First-principles data

compound & symmetry & method & result \\
\hline
triclinic ZnVP$_2$O$_7$ & P-1 & r2SCAN+U & electron mass (at 13° from b) 0.49 m_e; electron mass (at 23° from the normal to the bc plane) 0.57 m_e; electron mass (at 17° from the normal to the ab plane) 0.68 m_e \\
tetragonal Pd$_3$Pt & I4/mmm & r2SCAN meta-GGA & resistivity times mean free path along worst axis 7.97 ×10⁻¹⁶ Ω m²; spin polarisation of current -10 % \\
TaPt3 & P21/m & r2SCAN meta-GGA & interband ε2 (3 eV) 29; interband ε2 (5 eV) 11 \\
orthorhombic Na$_2$ZnCoF$_7$ & Imma & r2SCAN+U & electron effective mass 38.00 electron masses \\
monoclinic Na$_2$MgHfSe$_4$ & P2/m & r2SCAN meta-GGA & mean Bader charge (Na) 0.86 e; mean Bader charge (Mg) 1.69 e; mean Bader charge (Hf) 2.15 e; mean Bader charge (Se) -1.39 e \\
CaMnFeC2 & I-4m2 & r2SCAN meta-GGA & elastic constant (C11) 237 GPa; elastic constant (C12) 46.7 GPa; elastic constant (C13) 87.4 GPa; elastic constant (C33) 163 GPa; elastic constant (C44) 27.3 GPa; elastic constant (C66) 148 GPa \\
orthorhombic TlCdAlF$_6$ & Imma & r2SCAN meta-GGA & nearest neighbours (Al–F) 1.80 Å; nearest neighbours (Cd–F) 2.17 Å; nearest neighbours (Tl–F) 2.83 Å \\
monoclinic Rh$_5$Ir & C2/m & r2SCAN meta-GGA & wavelength (dip in reflectance) 390 nm; reflectance (dip in reflectance) 73 % \\
monoclinic Ag$_7$In$_4$Ga & C2/m & r2SCAN meta-GGA & width of hyperbolic range 0.00 eV; mean interband ε2 from 800 to 2500 nm 61 \\
Ru3PtGa4 & Pmmm & r2SCAN meta-GGA & absorption of a small sphere in water (400 to 700 nm) 14 μm²/μm³; absorption of a small sphere in water (700 to 1350 nm) 9.4 μm²/μm³ \\
Hf2VTe6 & C2/m & r2SCAN+rVV10 & states at Fermi level with spin-orbit coupling 0.31 per eV per atom \\
NaUBr6 & C2/c & r2SCAN+rVV10 & sizes of spin moments (with spin-orbit coupling, U) 1.10 μB \\
tetragonal Y$_2$Pd$_4$InSi$_3$ & P-4m2 & r2SCAN meta-GGA & shear modulus 41.2 GPa; Young's modulus 112 GPa; Poisson ratio 0.36; density 7.36 g/cm³; hydrostatic bulk modulus 130 GPa; universal anisotropy index 0.70 \\
tetragonal La$_2$Au$_4$Al$_3$Si & P-4m2 & r2SCAN meta-GGA & colour CIELAB (L*) 78; colour CIELAB (a*) -4; colour CIELAB (b*) 1; colour CIELAB (C*) 4 \\
Ca2MnTe3 & Cmcm & r2SCAN+rVV10 & gap slope with pressure -72.4 meV/GPa; calculated gap slope with log volume 2.20 eV; calculated least direct gap slope with log volume 1.18 eV; log moment slope with log volume 0.08; hydrostatic bulk modulus 30.4 GPa \\
rhombohedral RbCu$_2$PuBr$_6$ & R-3 & r2SCAN+rVV10 & nearest neighbours (Cu–Br) 2.35 Å; nearest neighbours (Pu–Br) 2.88 Å; nearest neighbours (Rb–Br) 3.37 Å \\